CO2 adsorbed on H-terminated 4H-SiC(0001), with one H on each top Si atom, molecular adsorption, coverage 1.02 nm⁻² | r2SCAN+rVV10 | Bader net charge on the adsorbed molecule or its fragments: -0.02 e | ΔE_vac on adsorption: 0.00 eV
AlMe2Cl adsorbed on GaAs(110), with one OH on each top Ga and one H on each top As, molecular adsorption, coverage 0.74 nm⁻² | r2SCAN+rVV10 (remark: the surface is metastable, as it has a lower form; at best metastable, as a reacted form is lower in r2SCAN+rVV10) | Bader net charge on the adsorbed molecule or its fragments: 0.02 e | ΔE_vac on adsorption: 0.50 eV
Mo(cyclo[CCHCHCHCHCH]) adsorbed on Mo(321) precovered with 7.2 C per nm², 1.11 nm² cell | rev-vdW-DF2 (remark: the surface itself rearranges; the layer rearranges into a higher form than its reference, and a lower one may exist) | net adsorbate charge (Bader partitioning of the electron density): -1.14 e | work function change upon adsorption, ΔΦ: -0.42 eV | highest harmonic vibrational frequency of the adsorbate: 3074 cm-1
butanal adsorbed on amorphous Al2O3 with 7.2 OH per nm², molecular adsorption, coverage 0.90 nm⁻² | r2SCAN+rVV10 (remark: one small patch, and a learned potential made the glass; the surface is metastable, as it has a lower form) | Bader net charge on the adsorbed molecule or its fragments: 0.00 e | ΔE_vac on adsorption: -0.87 eV
TaF5 adsorbed on bare Ir(111), coverage 0.98 per nm², intact | r2SCAN+rVV10 | Bader net charge on the adsorbed molecule or its fragments: -0.26 e | adsorption-induced work function change: 0.62 eV
Hf(NEt2)4 adsorbed on bare Ru(0001), molecular adsorption, coverage 0.63 nm⁻² | r2SCAN+rVV10 | Bader net charge on the adsorbed molecule or its fragments: 0.03 e | adsorption-induced work function change: -1.84 eV
cyclo-C(CHCH)CHCHCHCH/CoAl(110) (Al/Co termination) | rev-vdW-DF2 | net adsorbate charge (Bader partitioning of the electron density): -1.48 e | work-function difference between the surface with and without the adsorbate, one adsorbate per 0.91 nm²: -0.77 eV | highest harmonic vibrational frequency of the adsorbate: 3103 cm-1
SiH2F(ads) on Si-terminated TiSi2(111), C54 phase | rev-vdW-DF2 | net adsorbate charge (Bader partitioning of the electron density): -0.30 e | work-function difference between the surface with and without the adsorbate, one adsorbate per 1.36 nm²: 0.07 eV | highest harmonic vibrational frequency of the adsorbate: 2157 cm-1
atomic nitrogen adsorbate on unpassivated NiAl(110), adsorbate density 1.08 nm^-2 | r2SCAN+rVV10 (remark: a bond of the surface opens) | Bader net charge on the adsorbed molecule or its fragments: -2.01 e | adsorption-induced work function change: -0.10 eV | absolute Hirshfeld spin moment of the adsorbate: 0.00 μ_B
CH3NHCH2CH(ads) on NiSi(111) with Ni/Si termination | rev-vdW-DF2 | net adsorbate charge (Bader partitioning of the electron density): -1.29 e | work-function difference between the surface with and without the adsorbate, one adsorbate per 1.16 nm²: -1.11 eV | highest harmonic vibrational frequency of the adsorbate: 3194 cm-1
Rh(PF3)3/Rh(111) | rev-vdW-DF2 (remark: a bond is so stretched that an adsorbate may be little more than its pieces; some starts fell apart, so it may be short-lived) | net adsorbate charge (Bader partitioning of the electron density): -0.05 e | work-function difference between the surface with and without the adsorbate, one adsorbate per 1.57 nm²: 0.27 eV | highest harmonic vibrational frequency of the adsorbate: 835 cm-1
Hf(NMe2)4 adsorbed on bare bixbyite In2O3(111), molecular adsorption, coverage 0.56 nm⁻² | r2SCAN+rVV10 | Bader net charge on the adsorbed molecule or its fragments: 0.19 e | ΔE_vac on adsorption: -0.66 eV
SiMe3(NMe2) adsorbed on bare rutile TiO2(110), coverage 0.87 per nm², intact | r2SCAN+rVV10 | Bader net charge on the adsorbed molecule or its fragments: 0.13 e | ΔE_vac on adsorption: -0.97 eV
benzaldehyde adsorbed on dried amorphous SiO2, with strained, exposed Si and 1.4 free OH per nm², coverage 0.69 per nm², intact | r2SCAN+rVV10 (remark: one small patch, and a learned potential made the glass; the surface is metastable, as it has a lower form; at best metastable, as a reacted form is lower in r2SCAN+rVV10) | Bader net charge on the adsorbed molecule or its fragments: 0.03 e | ΔE_vac on adsorption: -0.90 eV
NbCl5 bound to hydroxylated monoclinic HfO2(-111), areal OH densities: terminal 2.3/nm², bridging 2.3/nm², molecular adsorption, coverage 0.76 nm⁻² | r2SCAN+rVV10 (remark: a bond of the surface opens) | Bader net charge on the adsorbed molecule or its fragments: -0.34 e | ΔE_vac on adsorption: 0.59 eV
SiH2I2(ads) on bare monoclinic-phase ZrO2(-111), molecular adsorption, coverage 0.75 nm⁻² | r2SCAN+rVV10 (remark: partly dissociated, with a bond stretched by over 18%; at best metastable, as a reacted form is lower in r2SCAN+rVV10) | Bader net charge on the adsorbed molecule or its fragments: 0.20 e | ΔE_vac on adsorption: 0.25 eV